DFT results

| crystal | symmetry | system | functional | remark | defect formation energy [eV] |
|---|---|---|---|---|---|
| Ga5Al3As6Sb2 | Pm | neutral Ga-on-Sb antisite (next to 1 Al and 3 Ga), 32-atom cell, from the pure elements | PBEsol | doubtful | 1.23 |
| ordered Mg0.5Hg0.5Te | P-4m2 | neutral interstitial lithium, vs. pure elements, 32 atoms/cell | r2SCAN | doubtful | -0.62 |
| CrNi14Cu | P4/mmm | neutral vacancy on the nickel sublattice (site 2 of 5), vs. pure elements, 32 atoms/cell | r2SCAN | doubtful | 1.38 |
| Sc2Pd5Al | Pbam | neutral Pd vacancy (next to 2 Al, 6 Pd and 4 Sc), 32-atom cell, from the pure elements | r2SCAN | - | 1.66 |
| YGa3 | C2/m | neutral antisite yttrium on the gallium sublattice (10-fold site), supercell size: 36 atoms, chemical potential limit: Y-rich | SevenNet-0 (machine-learned potential) | - | -0.67 |
| Ir3RhIn4 | I4/mmm | neutral vacancy on the iridium sublattice (8-fold site), vs. pure elements, 32 atoms/cell | r2SCAN | - | -0.04 |
| Hf4SnC2As | P-6m2 | neutral As vacancy, 32-atom cell, from the pure elements | r2SCAN | - | 2.74 |
| Cd3Zn3S4Se2 | P-4m2 | neutral vacancy on the selenium sublattice, vs. pure elements, 24 atoms/cell | SOGGA11 | doubtful: it includes the strain energy of another functional's geometry | 1.69 |
| ZrIr2In | P4/mmm | neutral antisite iridium on the indium sublattice, vs. pure elements, 32 atoms/cell | HSE06 | doubtful: it includes the strain energy of another functional's geometry | -1.03 |
| Sr2CaPt8Pd | C2/m | neutral strontium self-interstitial, vs. pure elements, 36 atoms/cell | r2SCAN+SOC | doubtful: it includes the strain energy of another functional's geometry | 1.68 |
| Hf4NbCN4 | R3m | neutral interstitial hydrogen, vs. pure elements, 30 atoms/cell | r2SCAN | - | 1.42 |
| NbPt7 | C2/m | neutral antisite niobium on the platinum sublattice (next to 2 Nb and 10 Pt), supercell size: 32 atoms, chemical potential limit: Pt-rich | HSE06 | doubtful: it includes the strain energy of another functional's geometry | 2.23 |
| MnTi2O4 | I41/amd | neutral vacancy on the manganese sublattice, vs. pure elements, 28 atoms/cell | r2SCAN | doubtful: it includes the strain energy of another functional's geometry | -0.41 |
| Mg5RhCu4 | P4/mmm | neutral antisite magnesium on the copper sublattice (14-fold site), vs. pure elements, 40 atoms/cell | r2SCAN | - | 0.39 |
| Nb2TiMoC4 | I-4m2 | neutral Nb-on-Ti antisite, 32-atom cell, from the pure elements | r2SCAN | - | 0.91 |
| KAlSiO4 | I-4 | neutral vacancy on the aluminum sublattice, vs. pure elements, 28 atoms/cell | PBEsol | - | 13.53 |
| Ta4AuSiC2 | P-6m2 | neutral vacancy on the gold sublattice, vs. pure elements, 32 atoms/cell | vdW-DF-cx | doubtful: it includes the strain energy of another functional's geometry | 2.67 |
| Zr4NiSi4 | C2/m | neutral Zr vacancy (next to 3 Ni, 6 Si and 5 Zr), 27-atom cell, from the pure elements | MACE-MPA-0 (machine-learned potential) | - | 3.71 |
| SrPd2SnAs | P4/nmm | neutral As vacancy, 30-atom cell, from the pure elements | LDA | doubtful: it includes the strain energy of another functional's geometry | 1.67 |
| Pd2CuIn | P4/mmm | neutral Cu-on-Pd antisite, 32-atom cell, from the pure elements | PET-OMAD-S (machine-learned potential) | - | 0.85 |
| cubic BaSnO3 | Pm-3m | neutral Ba interstitial, 40-atom cell, from the pure elements | AM05 | doubtful: it includes the strain energy of another functional's geometry | 8.60 |
| Ca4Mg | Cc | neutral vacancy on the magnesium sublattice, supercell size: 30 atoms, chemical potential limit: Ca-rich | HSE06 | doubtful: it includes the strain energy of another functional's geometry | 0.53 |
| YAuSi | Pnma | neutral H interstitial, 24-atom cell, from the pure elements | r2SCAN | doubtful: it includes the strain energy of another functional's geometry | -0.08 |
| Au3Cu13 | Amm2 | neutral interstitial boron, supercell size: 32 atoms, chemical potential limit: Au-rich | SevenNet-0 (machine-learned potential) | - | 1.16 |
| GeSi11 | Fmm2 | neutral vacancy on the silicon sublattice (site 8 of 8), supercell size: 36 atoms, chemical potential limit: Ge-rich | vdW-DF3-opt1 | - | 3.29 |
| La3Pt3Ge | P-1 | neutral vacancy on the lanthanum sublattice (7-fold site), vs. pure elements, 28 atoms/cell | r2SCAN | - | 3.29 |
| CaAu6Zn6 | P6/mmm | neutral antisite zinc on the gold sublattice (14-fold site), vs. pure elements, 39 atoms/cell | PBEsol | - | 0.38 |
| Mg14InSn | P4/mmm | neutral interstitial nitrogen, vs. pure elements, 32 atoms/cell | PBEsol | - | -1.52 |
| Cd2P2O7 | P-1 | neutral vacancy on the phosphorus sublattice (site 1 of 2), vs. pure elements, 44 atoms/cell | PBEsol | - | 10.47 |
| Sc2IrInO8 | Cmmm | neutral vacancy on the oxygen sublattice (next to 1 In, 1 Ir and 1 Sc), vs. pure elements, 24 atoms/cell | PBEsol | - | 2.06 |
| ZrAg3S4 | P-43m | neutral vacancy on the sulfur sublattice, vs. pure elements, 32 atoms/cell | r2SCAN | - | 1.26 |
| PbCd3S4 | Pm | neutral interstitial oxygen, vs. pure elements, 32 atoms/cell | r2SCAN | - | 0.30 |